Calculated properties

We ran PET-OMAD-S (machine-learned potential) on AuLi$_{3}$ [Fm$\bar{3}$m, no. 225] and found that its heat of formation is -0.36 eV per atom.
When PZT 50/50 (Pb$_{2}$ZrTiO$_{6}$) [P4/mmm, no. 123] (at the lattice parameters of Ba$_{2}$ZrTiO$_{6}$) is calculated with GGA-PBEsol, the electron band mass is 0.27 m_e.
We ran GGA-PBE on SrCdH$_{4}$ [Cmc2$_{1}$, no. 36] (at 2 gigapascals) and found that its lattice parameter a is 3.978 Å, its b is 13.03 Å, its cell length c is 5.886 Å, its calculated density is 4.442 g/cm³, its nearest-neighbor distance averaged over all atoms is 1.989 Å and its average distance from the Cd site to its 6 nearest neighbors is 2.049 Å.
We ran PBE+U on CsK$_{2}$CrO$_{3}$ [Cmcm, no. 63] and found that its magnetic moment per atom is 0.00 μB per atom.